tetragonal PaBO4 in #88 by r2SCAN+rVV10 → magnetization M 0.0 μB/atom